First-principles data

compound  symmetry  case  functional  remark  result
C2GaOTi4  P-6m2, no. 187  -  DFT (r2SCAN)  -  density of states within about 0.2 eV of the Fermi level 0.360 states/eV per atom; shear modulus (Hill average) 136.3 GPa; Young's modulus (Hill average) 328.4 GPa; elastic constant C11 390.2 GPa; elastic constant C12 87.04 GPa; elastic constant C13 88.53 GPa
Cr2PtB2  Immm  -  r2SCAN-L  not the ground state; doubtful  density of states within about 0.2 eV of the Fermi level 0.739 states/eV per atom
AlNb6Pb  Pm-3, no. 200  -  DFT (r2SCAN)  -  density of states within about 0.2 eV of the Fermi level 1.342 states/eV per atom
Ta2NbIr3Al3  Amm2  -  DFT (PBEsol)  -  density of states within about 0.2 eV of the Fermi level 0.417 states/eV per atom
Mo3CAs  Cmcm  +1.5% biaxial strain in the (001) plane, other dimensions held  DFT (LDA)  -  density of states within about 0.2 eV of the Fermi level 0.784 states/eV per atom
In2ZnZr3  P4/mmm, no. 123  -  DFT (LDA)  -  density of states within about 0.2 eV of the Fermi level 0.699 states/eV per atom
CHfTa2  Cmmm, no. 65  uniaxial [100] strain of +2%  DFT (PBEsol)  -  density of states within about 0.2 eV of the Fermi level 0.500 states/eV per atom; mean Fermi velocity 4.173 10⁵ m/s; energy relative to the unstrained cell 6.062 meV/atom; uniaxial stress, positive in tension 6.261 GPa
Zr2Mo2CN3  Imm2  +1% uniaxial strain along [010]  LDA (VWN)  -  density of states within about 0.2 eV of the Fermi level 0.446 states/eV per atom
FeLaSi3  I4mm, no. 107  uniaxial [110] strain of -3%  SCAN  -  density of states within about 0.2 eV of the Fermi level 0.431 states/eV per atom
Mo5Nb2  C2/m, no. 12  (001) plane strained biaxially by +3%, remaining dimensions unchanged  hybrid DFT (HSE06)  -  density of states within about 0.2 eV of the Fermi level 0.431 states/eV per atom; energy relative to the unstrained cell 50.92 meV/atom; mean in-plane stress, positive in tension 15.81 GPa
Ca6Cd2N  Fm-3m  -1% biaxial strain in the (111) plane  hybrid DFT (HSE06)  -  density of states within about 0.2 eV of the Fermi level 0.577 states/eV per atom; energy relative to the unstrained cell 1.389 meV/atom; mean in-plane stress, positive in tension -0.763 GPa
palladosilicide (dipalladium silicide)  -  (11-20) plane strained biaxially by -3%, remaining dimensions unchanged  r2SCAN+SOC  -  density of states within about 0.2 eV of the Fermi level 0.185 states/eV per atom